First-principles data

Q: What does HISS give for the (100) facet of orthorhombic V-Ni-Ga compound V4NiGa (Cmmm, no. 65) (5.9-Å-thick slab) (remark: doubtful: it includes the strain energy of another functional's geometry)?
A: The surface energy is 2.7 J/m2.

Task: estimate the r2SCAN+rVV10+SOC result for the (010) surface of GaAl2N3 (Cc) (4.7 Å film).
Answer: electron affinity 3.6 eV

Task: estimate the DFT-PBEsol result for the (010) facet of orthorhombic Ag-Sn compound AgSn5 (Cmmm, no. 65) (14.7-Å-thick slab) (remark: doubtful).
Answer: density of states within about 0.2 eV of the Fermi level 0.518 states/eV per atom

Q: What does r2SCAN+SOC give for Sr5Ge3 (I4/mcm)?
A: The density of states within about 0.4 eV of the Fermi level is 0.422 states/eV per atom.